DFT results

crystal, space group, case, functional, remark, result
chalcopyrite copper indium ditelluride (110), -, 4.4 Å thick, PBEsol, -, mean distance to the nearest neighbour 2.579 Å; distance between the film's outermost nuclei 2.819 Å; shortest distance between two atoms 2.505 Å
orthorhombic MnNiP (manganese nickel phosphide), Pnma, "(010) surface plane, 6.9 Å thick", PBE, -, mean distance to the nearest neighbour 2.262 Å; distance between the film's outermost nuclei 5.425 Å; shortest distance between two atoms 2.186 Å
CsCl-type VFe (110), -, 10.2 Å thick, PBE, doubtful, mean distance to the nearest neighbour 2.428 Å; distance between the film's outermost nuclei 8.224 Å; shortest distance between two atoms 2.325 Å
gamma-TaNO (100), -, 12.4 Å thick, PBEsol, -, mean distance to the nearest neighbour 1.929 Å; distance between the film's outermost nuclei 10.87 Å; shortest distance between two atoms 1.885 Å
Mg3Cd, P63/mmc, "(0001) surface, 5.1 Å film", PBE, -, mean distance to the nearest neighbour 3.141 Å; distance between the film's outermost nuclei 2.706 Å; shortest distance between two atoms 3.138 Å
orthorhombic Si5CGe4 (100), Imm2, 3.7 Å thick, PBEsol, -, mean distance to the nearest neighbour 2.144 Å; distance between the film's outermost nuclei 2.751 Å; shortest distance between two atoms 1.802 Å
scandium monoselenide (ScSe), -, "thin film exposing the (110) face, thickness of about 12 Å, with substitution of the outermost Se by Te", PBE, -, mean distance to the nearest neighbour 2.690 Å; height between the outermost atoms 10.56 Å; distance from a replaced site to the nearest atom of the rest of the film 2.837 Å
Nb3AsP2, Imm2, "(010) surface, 10.1 Å film", PBE, -, mean distance to the nearest neighbour 2.497 Å; distance between the film's outermost nuclei 8.865 Å; shortest distance between two atoms 2.401 Å
ditantalum silicide (Ta2Si), -, "thin film exposing the (101) face, thickness of about 10 Å, with substitution of the outermost Si by Ni", PBEsol, -, mean distance to the nearest neighbour 2.539 Å; height between the outermost atoms 8.095 Å; distance from a replaced site to the nearest atom of the rest of the film 2.412 Å
trigonal TaNbAsP (11-20), P3m1, 8.4 Å thick, PBE, -, mean distance to the nearest neighbour 2.517 Å; distance between the film's outermost nuclei 7.216 Å; shortest distance between two atoms 2.447 Å
monoclinic GeSiO4, P2_1, -, PBE, doubtful, mean distance to the nearest neighbour 1.671 Å; mean distance from Ge to its 4 nearest neighbours 1.760 Å
NiSi2, Fm-3m, "(111) surface, 9.3 Å film", PBEsol, -, mean distance to the nearest neighbour 2.305 Å; distance between the film's outermost nuclei 7.513 Å; shortest distance between two atoms 2.294 Å
rhombohedral AuInO2 (gold indium oxide), R-3m, "(10-10) surface plane, 4.8 Å thick", r2SCAN, -, mean distance to the nearest neighbour 2.024 Å; distance between the film's outermost nuclei 3.953 Å; shortest distance between two atoms 1.898 Å
cubic Ru-Rh-Ga compound RuRhGa2 (110), Fm-3m, 8.5 Å thick, PBEsol, -, mean distance to the nearest neighbour 2.547 Å; distance between the film's outermost nuclei 6.519 Å; shortest distance between two atoms 2.517 Å
hexagonal Hf-Co-Ga compound HfCoGa (10-10), P-62m, 17.9 Å thick, PBEsol, -, mean distance to the nearest neighbour 2.514 Å; distance between the film's outermost nuclei 16.21 Å; shortest distance between two atoms 2.432 Å
CuSnO2, P4mm, "sheet, 3 layers", rev-vdW-DF2, -, mean distance to the nearest neighbour 2.021 Å; height between the outermost atoms 10.53 Å; mean spacing of the layers 4.485 Å
orthorhombic Sb4Se3S3, Pmn2_1, "2D slab, 2L", PBE+D3(BJ), -, mean distance to the nearest neighbour 2.604 Å; height between the outermost atoms 10.77 Å; mean spacing of the layers 5.819 Å
cubic gold (Au), Fm-3m, "(111) surface plane, 21.6 Å thick", PBE, -, mean distance to the nearest neighbour 2.950 Å; distance between the film's outermost nuclei 19.36 Å; shortest distance between two atoms 2.948 Å
monoclinic HfZrS4 (hafnium zirconium sulfide), P2/m, "2D slab, 2L", PBE+D3(BJ), -, mean distance to the nearest neighbour 2.545 Å; height between the outermost atoms 8.687 Å; mean spacing of the layers 5.767 Å
LiSn2As2 (lithium tin arsenide), -, "thin film exposing the (11-20) face, thickness of about 8 Å, with substitution of the outermost Sn by Zn", PBEsol, -, mean distance to the nearest neighbour 2.527 Å; height between the outermost atoms 6.579 Å; distance from a replaced site to the nearest atom of the rest of the film 2.404 Å
rhombohedral Au-Ag compound AuAg (11-20), R-3m, 7.3 Å thick, PBE, -, mean distance to the nearest neighbour 2.859 Å; distance between the film's outermost nuclei 5.786 Å; shortest distance between two atoms 2.833 Å
1T-TiSe2, P-3m1, "sheet, 5 layers", PBE+D3(BJ), -, mean distance to the nearest neighbour 2.542 Å; height between the outermost atoms 26.75 Å; mean spacing of the layers 5.903 Å
hexagonal KMgAs (potassium magnesium arsenide), P6_3mc, "(11-20) surface plane, 4.5 Å thick", PBEsol, -, mean distance to the nearest neighbour 2.697 Å; distance between the film's outermost nuclei 4.812 Å; shortest distance between two atoms 2.476 Å
Ga3PAs2, P63mc, "(10-10) surface, 10.2 Å film", PBEsol, -, mean distance to the nearest neighbour 2.378 Å; distance between the film's outermost nuclei 8.608 Å; shortest distance between two atoms 2.253 Å
trigonal Ti-Co-Ni-Al compound TiCoNi2Al2 (11-20), P3m1, 8.2 Å thick, PBE, -, mean distance to the nearest neighbour 2.441 Å; distance between the film's outermost nuclei 6.286 Å; shortest distance between two atoms 2.330 Å
PbSO3, P21/m, "(010) surface, 8.0 Å film", r2SCAN, -, mean distance to the nearest neighbour 1.728 Å; distance between the film's outermost nuclei 7.582 Å; shortest distance between two atoms 1.511 Å
ScVC2, R-3m, "(11-20) surface, 4.6 Å film", PBE, -, mean distance to the nearest neighbour 2.053 Å; distance between the film's outermost nuclei 3.181 Å; shortest distance between two atoms 1.965 Å
corundum-type In2O3, R-3c, "(10-11) surface, 9.2 Å film", PBE, -, mean distance to the nearest neighbour 2.087 Å; distance between the film's outermost nuclei 8.944 Å; shortest distance between two atoms 2.010 Å
trigonal Al3AsSb2 (11-20), P3m1, 10.6 Å thick, PBEsol, -, mean distance to the nearest neighbour 2.551 Å; distance between the film's outermost nuclei 9.284 Å; shortest distance between two atoms 2.427 Å
InBiBr6 (indium bismuth bromide), -, 2D slab, PBEsol, -, mean distance to the nearest neighbour 2.711 Å; height between the outermost atoms 3.187 Å; lattice constant a 7.008 Å; mean distance from Bi to its 6 nearest neighbours 2.865 Å; mean distance from In to its 6 nearest neighbours 2.689 Å
orthorhombic PdNiSi2 (palladium nickel silicide), Pmc2_1, "(010) surface plane, 17.5 Å thick", PBEsol, -, mean distance to the nearest neighbour 2.325 Å; distance between the film's outermost nuclei 16.32 Å; shortest distance between two atoms 2.287 Å
rock-salt hafnium(IV) carbide (110), Fm-3m, 9.7 Å thick, LDA, -, mean distance to the nearest neighbour 2.201 Å; distance between the film's outermost nuclei 7.943 Å; shortest distance between two atoms 2.148 Å